Simulation summary

rev-vdW-DF2 predicts that cyclo[CCHCHCHCHCH] adsorbed on Mo/Si-terminated tetragonal MoSi2(110) has a nearest surface Si distance from adsorbate C of 1.85 Å, a nearest surface Mo distance from adsorbate C of 2.38 Å, a nearest surface Mo distance from adsorbate H of 2.13 Å, a maximum C-C bond length within the adsorbate of 1.49 Å and a C-H bond length of the adsorbed species of 1.15 Å.

ωB97M-V//PBE0-D3(BJ) predicts that gaseous Mo(cod)(CO)4 (cod: 1,5-cyclooctadiene) has a ground-state spin multiplicity (2S+1) of 1.

PBEsol predicts that randomly placed Al atoms on Mo sites in Al5Mo (R-3c) (6.2 per 100 lattice sites, or 38% of the Mo sites) has a typical nearest-neighbour Mo–Mo separation of 4.88 Å, a typical distance d(Mo–Al) to the closest Al atom of 2.73 Å and a typical nearest-neighbour Al–Al separation of 2.74 Å.

transition-state theory on r²SCAN+rVV10 predicts that tricarbonyl(trimethylenemethane)ruthenium adsorbed on a full inhibitor layer of trimethoxy(propyl)silane (bound by Si(nPr)(OMe)3 + H* → SiC5H13O2* + CH4O; 2.8 per nm²) on a-SiO2 (4.1 OH/nm²) (lateral cell area 1.45 nm², under 10 Pa of gas) (remark: not checked against measurements; one patch of a glass that a learned potential made; the slab has a lower form; with estimated vibrations) has a log10 of the equilibrium fractional coverage by the intact molecule at 250 °C, ignoring reactions of -10.2.

r²SCAN+rVV10//rev-vdW-DF2 gives the reaction SiCl2N(C(CH3)(NCH(CH3)2))(CH(CH3)2)* → SiClN(C(CH3)(NCH(CH3)2))(CH(CH3)2)* + Cl* on Ni/Si-terminated NiSi(111) (remark: the same calculation in rev-vdW-DF2 missed its lab check; the barrier may be too low, as DFT didn't follow the whole path) a forward barrier Ea,fwd, referenced to the adsorbed reactant of 0.25 eV.

r²SCAN-D4//ωB97X-D3(BJ) predicts that the gas-phase dissociative ionization e⁻ + InMe2(OtBu) → InMe2 + OtBu⁺ (rearranged) + 2 e⁻ (remark: not checked against measurements) has a 0 K thermochemical limit for the reaction of 9.19 eV.

RPBE ΔSCF on r²SCAN+rVV10 geometries gives an S atom (in C4H9S; bonded to C, and to 3 Mo of the surface) of reacted BuSH (split into C4H9S (on Mo) and H (on Mo)) on Mo(110), with half a layer of O in threefold hollows (2×1) (coverage 0.89 per nm²) (remark: not checked against measurements; other products may be lower) a core-level S 2p3/2 binding-energy shift (relative to S bonded to H and C in gaseous BuSH, after adding the adsorbate-free surface's work function) of -1.77 eV.

r²SCAN+rVV10 gives w-Ga0.75Sc0.25N:Lu with Lu at 8.33% of cation sites (σ = 0, single SQS configuration, Ga32Sc12Lu4N48) a crystal volume per cation-sublattice site of 24.74 Å3, a ratio of the c to the a lattice parameter of 1.566 and a mean internal coordinate u of 0.3880.